MnSc2O4 in Fd-3m | PBE | density 3.97 g/cm³ | energy above competing phases 40 meV/atom | cohesive energy 6.42 eV/atom
spinel ZnFe2O4 in Fd-3m, transition: Néel | r2SCAN+U fit to orders | Curie-Weiss temperature by the fit to orders -12 K [experiment: Curie-Weiss temperature 120 K (spinel)]